First-principles data

| crystal | symmetry | method | remark | result |
|---|---|---|---|---|
| orthorhombic GdScO3 | - | r2SCAN | - | particle elongation (Gibbs–Wulff construction) 1.07; flatness of the minimum-surface-energy crystal shape 1.03; mean surface energy of the equilibrium morphology 1.37 J m⁻²; formation energy E_f of 5 nm NPs -3.659 eV per atom |
| CoNi3Si4 | Pm | r2SCAN | - | particle elongation (Gibbs–Wulff construction) 1.08; flatness of the minimum-surface-energy crystal shape 1.12; dominant facet family's share of the equilibrium crystal shape (ECS) area 24.7 %; mean surface energy of the equilibrium morphology 2.02 J m⁻²; formation energy E_f of 5 nm NPs -0.280 eV per atom; equilibrium crystal shape (ECS) sphericity Ψ 0.94 |
| LaRuGa2 | Pnma | r2SCAN+rVV10 | - | particle elongation (Gibbs–Wulff construction) 1.07; flatness of the minimum-surface-energy crystal shape 1.03; dominant facet family's share of the equilibrium crystal shape (ECS) area 20 %; mean surface energy of the equilibrium morphology 1.413 J m⁻²; formation energy E_f of 5 nm NPs -0.426 eV per atom; equilibrium crystal shape (ECS) sphericity Ψ 0.96 |
| HfTi3N4 | Cmmm | r2SCAN | - | particle elongation (Gibbs–Wulff construction) 1.02; flatness of the minimum-surface-energy crystal shape 1; mean surface energy of the equilibrium morphology 1.506 J m⁻²; formation energy E_f of 5 nm NPs -1.765 eV per atom; equilibrium crystal shape (ECS) sphericity Ψ 0.81 |
| NdScSn | I4/mmm | r2SCAN | - | particle elongation (Gibbs–Wulff construction) 1; flatness of the minimum-surface-energy crystal shape 1.4; mean surface energy of the equilibrium morphology 0.93 J m⁻²; formation energy E_f of 5 nm NPs -0.550 eV per atom; equilibrium crystal shape (ECS) sphericity Ψ 0.89 |
| AlB2-type CaGa2 | - | r2SCAN | with most of the surface rearranged | particle elongation (Gibbs–Wulff construction) 1; flatness of the minimum-surface-energy crystal shape 1.12; dominant facet family's share of the equilibrium crystal shape (ECS) area 85 %; mean surface energy of the equilibrium morphology 0.87 J m⁻²; formation energy E_f of 5 nm NPs -0.418 eV per atom; equilibrium crystal shape (ECS) sphericity Ψ 0.92 |
| BaLa2O2 | I4/mmm | r2SCAN | - | particle elongation (Gibbs–Wulff construction) 1; flatness of the minimum-surface-energy crystal shape 1.343; mean surface energy of the equilibrium morphology 0.46 J m⁻²; formation energy E_f of 5 nm NPs -2.298 eV per atom; equilibrium crystal shape (ECS) sphericity Ψ 0.90 |
| double perovskite Sr2NiUO6 | - | r2SCAN+U | - | particle elongation (Gibbs–Wulff construction) 1.04; flatness of the minimum-surface-energy crystal shape 1.02; dominant facet family's share of the equilibrium crystal shape (ECS) area 25 %; mean surface energy of the equilibrium morphology 1.06 J m⁻²; formation energy E_f of 5 nm NPs -2.906 eV per atom; equilibrium crystal shape (ECS) sphericity Ψ 0.94 |
| famatinite-type Cu3SbSe4 | - | r2SCAN+rVV10 | - | particle elongation (Gibbs–Wulff construction) 1; flatness of the minimum-surface-energy crystal shape 1.05; dominant facet family's share of the equilibrium crystal shape (ECS) area 50 %; mean surface energy of the equilibrium morphology 0.45 J m⁻²; formation energy E_f of 5 nm NPs -0.137 eV per atom; equilibrium crystal shape (ECS) sphericity Ψ 0.94 |
| CaTi2O5 | Pmmn | r2SCAN | - | particle elongation (Gibbs–Wulff construction) 1.09; flatness of the minimum-surface-energy crystal shape 1.11; dominant facet family's share of the equilibrium crystal shape (ECS) area 41 %; mean surface energy of the equilibrium morphology 0.917 J m⁻²; formation energy E_f of 5 nm NPs -3.288 eV per atom; equilibrium crystal shape (ECS) sphericity Ψ 0.91 |
| chalcopyrite ZnGeSb2 | - | r2SCAN+rVV10 | - | particle elongation (Gibbs–Wulff construction) 1; flatness of the minimum-surface-energy crystal shape 1.03; dominant facet family's share of the equilibrium crystal shape (ECS) area 21 %; mean surface energy of the equilibrium morphology 0.72 J m⁻²; formation energy E_f of 5 nm NPs 0.127 eV per atom; equilibrium crystal shape (ECS) sphericity Ψ 0.98 |
| Fe3CoGa | Cm | r2SCAN | - | particle elongation (Gibbs–Wulff construction) 1.04; flatness of the minimum-surface-energy crystal shape 1.07; mean surface energy of the equilibrium morphology 2.09 J m⁻²; formation energy E_f of 5 nm NPs 0.081 eV per atom; equilibrium crystal shape (ECS) sphericity Ψ 0.95 |
| HfTiN2 | P4/mmm | r2SCAN | - | particle elongation (Gibbs–Wulff construction) 1.05; flatness of the minimum-surface-energy crystal shape 1; mean surface energy of the equilibrium morphology 1.58 J m⁻²; formation energy E_f of 5 nm NPs -1.728 eV per atom; equilibrium crystal shape (ECS) sphericity Ψ 0.81 |
| costibite CoSbS | - | r2SCAN+rVV10 | - | particle elongation (Gibbs–Wulff construction) 1.29; flatness of the minimum-surface-energy crystal shape 1.13; dominant facet family's share of the equilibrium crystal shape (ECS) area 52 %; mean surface energy of the equilibrium morphology 1.202 J m⁻²; formation energy E_f of 5 nm NPs -0.225 eV per atom; equilibrium crystal shape (ECS) sphericity Ψ 0.91 |
| URuSb2 | P4/nmm | r2SCAN+rVV10 | - | particle elongation (Gibbs–Wulff construction) 1; flatness of the minimum-surface-energy crystal shape 1.11; dominant facet family's share of the equilibrium crystal shape (ECS) area 30 %; mean surface energy of the equilibrium morphology 1.28 J m⁻²; formation energy E_f of 5 nm NPs -0.279 eV per atom; equilibrium crystal shape (ECS) sphericity Ψ 0.97 |
| LiBC4N4 | P-43m | r2SCAN | - | particle elongation (Gibbs–Wulff construction) 1; flatness of the minimum-surface-energy crystal shape 1; dominant facet family's share of the equilibrium crystal shape (ECS) area 94 %; mean surface energy of the equilibrium morphology 0.25 J m⁻²; formation energy E_f of 5 nm NPs 0.008 eV per atom; equilibrium crystal shape (ECS) sphericity Ψ 0.92 |